{"compound": "hexagonal NbB₂", "space_group": "P6/mmm", "system": "F bound to the B vacancy, F coordinated by 1 B", "method": "PBEsol on rescaled r²SCAN geometries", "remark": "not checked against measurements; the real crystal is probably full of vacancies, unlike this ideal one", "binding energy of interstitial F to the vacancy (positive if they attract, without zero-point energy) [eV]": 2.26, "binding energy of interstitial F to the vacancy (positive if they attract, with zero-point energy from r2SCAN) [eV]": 2.28}
{"compound": "MoSi2", "space_group": "I4/mmm", "system": "F trapped at a vacancy of Si, F next to 1 Mo and 4 Si", "method": "r²SCAN+rVV10 on rescaled r²SCAN geometries", "remark": "not checked against measurements", "binding energy of interstitial F to the vacancy (positive if they attract, without zero-point energy) [eV]": 4.28, "binding energy of interstitial F to the vacancy (positive if they attract, with zero-point energy from r2SCAN) [eV]": 4.31}
{"compound": "trigonal Ni₂Al₃", "space_group": "P3̄m1", "system": "F bound to the Al vacancy, minimum-energy V_Al site, F neighbors: 2 Al, one Ni relocated to give Ni_Al + V_Ni", "method": "r²SCAN", "remark": "not checked against measurements; includes the vacancy's move to another kind of site", "binding energy of interstitial F to the vacancy (positive if they attract, without zero-point energy) [eV]": 0.76, "binding energy of interstitial F to the vacancy (positive if they attract, with zero-point energy) [eV]": 0.76}